{"compound": "AlIn₂ScN₄", "space_group": "No. 10", "system": "C atom occupying a N lattice site (C_{N}) (next to 2 Al, 3 In and 1 Sc), site fraction 1/16", "method": "DFT (LDA)", "remark": "doubtful: it includes the strain energy of another functional's geometry", "ΔE_sub [eV]": 3.9}
{"compound": "ReMoW₂S₈", "space_group": "No. 44", "system": "Sb atom occupying a W lattice site (Sb_{W}), site fraction 1/4", "method": "DFT-HSE06", "remark": "doubtful: it includes the strain energy of another functional's geometry", "ΔE_sub [eV]": 5.7}
{"compound": "Bi₂In₃AgAu₄", "space_group": "No. 156", "system": "Mg atom occupying a Bi lattice site (Mg_{Bi}) (11-fold site), site fraction 1/6", "method": "PET-OMat-S (machine-learned potential)", "ΔE_sub [eV]": -0.9}
{"compound": "Cu₄RhNb", "space_group": "No. 216", "system": "vanadium atom occupying a Nb lattice site, site fraction 1/4", "method": "r2SCAN-L", "ΔE_sub [eV]": 1.0}
{"compound": "Al₅InP₄Sb₂", "space_group": "No. 1", "system": "Si atom occupying a P lattice site (Si_{P}) (site 2 of 4), site fraction 1/12", "method": "DFT-r2SCAN", "ΔE_sub [eV]": 1.8}
{"compound": "alpha-strontium metasilicate", "system": "S atom occupying an O lattice site (S_{O}) (site 4 of 5), site fraction 1/18", "method": "DFT-PBEsol", "ΔE_sub [eV]": 3.3}
{"compound": "Zn₄MgS₄Se", "space_group": "No. 44", "system": "Li atom occupying a Mg lattice site (Li_{Mg}), site fraction 1/5", "method": "DFT-HSE06", "ΔE_sub [eV]": 2.3}
{"compound": "Ge₃Si₁₁C₂", "space_group": "No. 1", "system": "P atom occupying a C lattice site (P_{C}) (next to 4 Si), site fraction 1/4", "method": "BEEF-vdW", "remark": "doubtful: it includes the strain energy of another functional's geometry", "ΔE_sub [eV]": -1.4}
{"compound": "A15 IrNb₃", "system": "As atom occupying an Ir lattice site (As_{Ir}), site fraction 1/8", "method": "PET-MAD-S 1.6 (machine-learned potential)", "ΔE_sub [eV]": 0.1}
{"compound": "Ga₂Ag₂STe₃", "space_group": "No. 5", "system": "As atom occupying a Te lattice site (As_{Te}) (site 1 of 2), site fraction 1/12", "method": "DFT-r2SCAN", "ΔE_sub [eV]": 1.0}
{"compound": "magnesium boron nitride", "space_group": "No. 123", "system": "Pb atom occupying a B lattice site (Pb_{B}), site fraction 1/8", "method": "DFT-PBEsol", "ΔE_sub [eV]": 6.7}
{"compound": "CaScNi2Al4", "space_group": "Amm2", "system": "Cd substituting for Ca, 1 in 4", "method": "DFT-HSE06", "ΔE_sub [eV]": 0.6}